Within HISS, BaB₂ZrS₃O₃ (space group P1, #1) is found to have a calculated Eg (direct) of 4.041 eV. Within r²SCAN, BaAs₂ (space group P2₁/m, #11) is found to have a formation energy from the elements of -0.9 eV per atom.